DFT results

With ωB97M-V without VV10//ωB97X-D3(BJ), we obtain for gaseous Se(iPr)2 (name: diisopropylselenium) a dipole moment of 1.55 D.